Calculated properties

AlN, titanium substituting for aluminum complexed with sulfur substituting for nitrogen (TiAl–SN), charge +1, spin 1/2, about Cs symmetry, nucleus: Al with 3 N at 1.85 to 1.86 Å and 1 S at 2.21 Å, 3.79 Å from the atom with the most spin, mean of 2 alike by r2SCAN on HSE06 geometries (remark: the isotropic part lacks core polarization) -> a_iso(²⁷Al) 12.9 MHz, ²⁷Al dipolar hyperfine coupling b (A∥ = a_iso + 2b) 1.47 MHz
alpha-Al₂O₃ (R3̄c), chlorine substituting for oxygen complexed with calcium substituting for aluminum (ClO–CaAl), charge +2, spin 1, about C1 symmetry, nucleus: Al with 6 O at 1.78 to 2.24 Å, 2.24 Å from the atom with the most spin by PBEsol on HSE06 geometries (remark: the isotropic part lacks core polarization) -> a_iso(²⁷Al) -6.56 MHz, ²⁷Al dipolar hyperfine coupling b (A∥ = a_iso + 2b) 0.04 MHz